Simulation summary

rev-vdW-DF2 run on Ru(10-11) with adsorbed cyclo-CCH(O)CH₂CH₂CHCH (remark: this method missed its lab check) finished: formation energy (against H2O(g), CH4(g) and H2(g)) = 4.47 eV
rev-vdW-DF2 run on Rh(111) with adsorbed cyclo-CH(O)CH₂CH₂CHCHCH (remark: this method missed its lab check) finished: formation energy (against H2O(g), CH4(g) and H2(g)) = 4.84 eV
optB88-vdW//rev-vdW-DF2 run on Ta(N(CH3)2) adsorbed on Al-terminated Al3Ta(110) (remark: the same calculation in rev-vdW-DF2 missed its lab check) finished: formation energy (against Ta(s), CH4(g), NH3(g) and H2(g)) = 2.32 eV
RPBE//rev-vdW-DF2 run on CCCHCHCC adsorbed on Mo(111) (remark: the same calculation in rev-vdW-DF2 missed its lab check) finished: formation energy (against CH4(g) and H2(g)) = 6.86 eV
DD-PBE0 run on O interstitial in amorphous InGaZnO₄ (cooling rate 3 K/ps), at a site where it rests at charge 0 as a peroxide ion, with O bonded to In at 2.19 Å, In at 2.22 Å, Zn at 2.26 Å, and O bonded to Ga at 2.10 Å, Zn at 2.11 Å, Fermi level at the conduction band minimum, against ½O2 (remark: a learned potential made the glass; not checked against measurements, and a related check on crystals missed; a single hole may be bound too weakly; one site in one model) finished: formation energy (charge -1) = -0.18 eV
DD-PBE0 run on interstitial H2O (molecular or as 2 OH) in a-In-Ga-Zn-O with In:Ga:Zn = 1:1:4, mean over sites beside voids, Fermi level at the conduction band minimum, against water vapour (remark: a learned potential made the glass; not checked against measurements, and a related check on crystals missed; without dispersion) finished: formation energy (charge 0, as two hydroxyls) = -1.09 eV, formation energy (charge 0, as a whole molecule) = -0.39 eV
r2SCAN+rVV10//rev-vdW-DF2 run on CHCCHCCH on Al-terminated RuAl(100) (remark: the same calculation in rev-vdW-DF2 missed its lab check) finished: formation energy (against CH4(g) and H2(g)) = 7.48 eV
HISS run on oxygen vacancy near the a-HfO₂/a-Al₂O₃ interface, in a-HfO₂ 5.2 Å from interface 2, at a site bound to 4 Hf, Fermi energy at the a-HfO₂ valence-band edge, against the isolated O₂ molecule (remark: one site in one model; not checked against measurements) finished: formation energy (charge +1) = 2.45 eV, formation energy (charge 0) = 6.82 eV, formation energy (charge -1) = 12.32 eV, formation energy (charge -2) = 18.16 eV
r2SCAN meta-GGA run on O interstitial in amorphous In-Ga-O (In:Ga = 3:1), at a site where it rests at charge 0 as a peroxide ion, with O bonded to In at 2.13 Å, In at 2.32 Å, In at 2.38 Å, and O bonded to In at 2.14 Å, In at 2.15 Å, Fermi level at the conduction band minimum, against ½O2 (remark: a learned potential made the glass; not checked against measurements, and a related check on crystals missed; one site in one model) finished: formation energy (charge 0) = 1.11 eV
rev-vdW-DF2 run on CHC on the Si-terminated C49-TiSi₂(021) surface (a < c < b) (remark: this method missed its lab check) finished: formation energy (against CH4(g) and H2(g)) = 2.59 eV
optB88-vdW//rev-vdW-DF2 run on CH₃N(CH₂)CH₃ on Ni(111) (remark: the same calculation in rev-vdW-DF2 missed its lab check) finished: formation energy (against CH4(g), NH3(g) and H2(g)) = 2.00 eV
r2SCAN meta-GGA run on one N atom replacing one O atom in amorphous In-Ga-Zn oxide (In:Ga:Zn atomic ratio 5:1:6), replacing O that had bonds to In (2.03 and 2.09 Å) and Zn (2.05 and 2.44 Å), n-type limit (EF at CBM), ½N₂ and ½O₂ reservoirs (remark: a learned potential made the glass; not checked against measurements, and a related check on crystals missed; a single hole may be bound too weakly; one site in one model) finished: formation energy (charge 0) = 4.79 eV